DFT results

1. rhombohedral barium tantalum vanadium oxide (BaTa₂V₂O₁₁) [R3̄m]: r²SCAN with independent particles and HSE06's gap, at long wavelengths zero-frequency birefringence at the independent-particle level 0.016, long-wavelength refractive index (IPA) 2.00
2. tetragonal copper iron sulfide (Cu₃FeS₄) [I4̄2m]: r2SCAN absorption length at 30.4 nm (TDDFT) 39.1 nm, absorption length at 58.4 nm (TDDFT) 12.7 nm, TDDFT reflectance at 30.4 nm 0.30 %, TDDFT reflectance at 58.4 nm 10.4 %
3. tetragonal ordered Mg₀.₂₅Cd₀.₅Zn₀.₂₅Se [I4̄]: r2SCAN net magnetization 0.00 μ_B/atom
4. cubic scandium zirconium nitride (ScZr₃N₄) [Pm3̄m]: r2SCAN bulk modulus B_0 254 GPa
5. trigonal Nd₃Ga₅SiO₁₄ [P3]: a fit to the RPA's screening (on r²SCAN's bands) inverse screening length 1.41 Å⁻¹
6. perovskite potassium zinc fluoride [Pm3̄m]: r2SCAN ΔE_f -2.84 eV atom⁻¹
7. triclinic CaAsP₂ [P1̄]: r2SCAN bulk modulus B_0 52 GPa
8. NaAgCl4 [P21/c]: PBEsol, with the gap widened to HSE06's high-frequency dielectric constant with the band gap corrected to the HSE06 value 4.4, ε_static (E_g widened to the HSE06 value) 7.3
9. hexagonal Ti₄SiN₃ [P6₃/mmc]: Meep, on r²SCAN extinction ratio of the wire-grid polariser at a wavelength of 365 nm 16.6 dB, transmission of the wire grid at 365 nm 62 %
10. tetragonal intermetallic FePt₄ [I4/m]: r2SCAN D_calc 18.71 g/cm^3, signed distance to the hull of all other phases (positive above) 66 meV per atom, cohesive energy per atom 5.67 eV atom⁻¹, DOS(E_F) 0.99 per eV per atom
11. breyite (CaSiO3) [P-1]: HSE06 computed E_g^dir 6.65 eV
12. tetragonal thallium copper selenide (TlCu₄Se₃) [P4/mmm]: r2SCAN shear modulus 17 GPa, tensile modulus 47 GPa
13. tetragonal ordered AgIn₀.₅Al₀.₅Se₂ [I4̄]: r2SCAN D_calc 5.31 g/cm^3, signed distance to the hull of all other phases (positive above) 1 meV per atom, cohesive energy per atom 3.37 eV atom⁻¹
14. BaDy2PdO5 [P4/mbm]: HSE06 ΔE_f -2.81 eV atom⁻¹
15. Ca(N3)2 [Fddd]: r²SCAN with independent particles and HSE06's gap V-number 24.1, spread in the absorption edge across light polarizations 0.14 eV, high-frequency dielectric constant ε_∞ in the independent-particle approximation 3.71, theoretical maximum solar cell efficiency for a film 500 nm thick 0.0 %, linear absorption coefficient at a wavelength of 589 nm 0.00 per μm
16. monoclinic lead cadmium niobium oxide (Pb₃CdNb₂O₉) [Cm]: r2SCAN D_calc 8.02 g/cm^3, signed distance to the hull of all other phases (positive above) 22 meV per atom, cohesive energy per atom 5.25 eV atom⁻¹